Y6TaNbO14 in C2/m / MACE-MPA-0+D3(BJ) (machine-learned potential) (remark: doubtful: the cell and its end members may not have kept one structure) / mixing energy relative to Y$_3$TaO$_7$ and Y$_3$NbO$_7$ in the Cmcm structure -0.839 meV per atom